{"compound": "orthorhombic Cu2GeTeSe2", "space_group": "Cmc21", "method": "r2SCAN+rVV10", "ρ [g/cm^3]": 5.88, "energy above the convex hull of competing phases [meV/atom]": 28, "E_coh per atom [eV/atom]": 3.58}
{"compound": "orthorhombic La4GeTe3", "space_group": "Cmmm", "method": "r2SCAN+rVV10", "ρ [g/cm^3]": 6.33, "energy above the convex hull of competing phases [meV/atom]": 3, "E_coh per atom [eV/atom]": 5.27, "total density of states (TDOS) at EF [per eV per atom]": 0.42}
{"compound": "triclinic RuSi4P4", "space_group": "P1", "method": "r2SCAN", "ρ [g/cm^3]": 3.70, "energy above the convex hull of competing phases [meV/atom]": -76, "E_coh per atom [eV/atom]": 4.69}
{"compound": "hexagonal Ba3Ir", "space_group": "P63/mcm", "method": "r2SCAN", "ρ [g/cm^3]": 4.89, "energy above the convex hull of competing phases [meV/atom]": 29, "E_coh per atom [eV/atom]": 3.51, "total density of states (TDOS) at EF [per eV per atom]": 0.77}
{"compound": "orthorhombic GeBrF", "space_group": "Pnma", "method": "r2SCAN+rVV10", "ρ [g/cm^3]": 4.22, "energy above the convex hull of competing phases [meV/atom]": 36, "E_coh per atom [eV/atom]": 3.50}
{"compound": "cubic NdCu4Hg", "space_group": "F-43m", "method": "r2SCAN", "ρ [g/cm^3]": 10.41, "energy above the convex hull of competing phases [meV/atom]": 9, "total density of states (TDOS) at EF [per eV per atom]": 0.44}
{"compound": "Ca2BiO4", "space_group": "Pbam", "method": "r2SCAN", "ρ [g/cm^3]": 5.86, "energy above the convex hull of competing phases [meV/atom]": 42, "E_coh per atom [eV/atom]": 4.87, "total density of states (TDOS) at EF [per eV per atom]": 0.31}
{"compound": "monoclinic Tl2Sb3Te6", "space_group": "C2/m", "method": "r2SCAN+rVV10", "ρ [g/cm^3]": 6.90, "energy above the convex hull of competing phases [meV/atom]": 38, "E_coh per atom [eV/atom]": 2.72, "total density of states (TDOS) at EF [per eV per atom]": 0.54}